DFT results

| Crystal | Case | Method | Remark | ¹⁷O quadrupolar coupling constant C_Q [MHz] |
|---|---|---|---|---|
| low-density amorphous structure of InGaZnO$_{4}$ at 5.53 grams per cubic centimetre | O atom (bonded to 1 In, 1 Ga and 1 Zn at 1.82 to 2.10 Å), defect-free, melt-quenched sample 6 | HSE06 on r2SCAN geometries | such values missed their lab check; a learned potential made the glass | 5.48 |